## ordered Ge₀.₇₅Si₀.₂₅ in Pmma, Ga at the Ge position (site 3 of 3), 1 in every 24 substituted
DFT-LDA results
remark: doubtful: it includes the strain energy of another functional's geometry
ΔE_sub: 0.36 eV

## BiAs3Se6 in P21/m, (010) surface, 3.8 Å film
PET-OMAD-S (machine-learned potential) results
surface energy per unit area: 0.21 J m-2

## Zr₃TaSe₇Te in Cm, neutral interstitial Te, 36-atom host supercell, chemical potentials taken from the elemental phases
rev-vdW-DF2 results
remark: doubtful: it includes the strain energy of another functional's geometry
E_f: 2.90 eV

## thortveitite-type Ca2As2O7 in C2/m, Sn substituting for As, 1 in 6
WC results
net spin magnetisation per cell: 1 μ_B
highest spin moment of any atom: 0.672 μ_B